DFT results

With rev-vdW-DF2, we obtain for the reaction Hdmap* → dmap* + H* on Si-terminated NiSi2(111) (Hdmap: 1-dimethylamino-2-propanol, dmap: 1-dimethylamino-2-propoxide) a d$_{TS}$(O-H), breaking bond of 1.28 angstrom, a magnitude of the imaginary vibrational wavenumber at the saddle point, slab kept rigid of 1376 1/cm, a net Bader charge of the adsorbate at the transition state of -0.45 e and a ΔZPE‡ (forward) of -0.19 eV.
With HSE06, we obtain for the N$_{\mathrm{O}}$-Ga$_{\mathrm{Zn}}$ associate in IGZO (space group P2/m) (Ga and Zn ordered in rows, charge +1, spin 1/2, on the O site with 2 Ga and 2 Zn at a mean 2.03 Å, about Cs symmetry, nucleus: In with 6 O at 2.14 to 2.22 Å, 3.22 Å from the atom with the most spin) a quadrupolar coupling constant C$_{Q}$ of ¹¹⁵In of 136 MHz, a η of 0.45, an atomic spin population (Voronoi partitioning) of -0.002 electrons, a s contribution to the site's PAW-sphere spin magnetisation of -0.001 electrons and a p-projected spin magnetization within the atom's PAW sphere of -0.002 electrons.
Calculations on a Zn atom (bonded to 4 O at 1.94 to 2.02 Å) in amorphous InZnO_x (In/Zn = 1/5) (non-defective cell, melt-quench realization 2) with HSE06 on r2SCAN geometries (remark: such values missed their lab check; a learned potential made the glass) yield a C_Q (e²qQ/h) of ⁶⁷Zn of 15.5 MHz.
Calculations on the gas-phase reaction ZnHI → ZnH + I with r2SCAN-D4//PBE0-D3(BJ) yield a DH_298 (bond dissociation enthalpy) of 328.1 kJ/mol.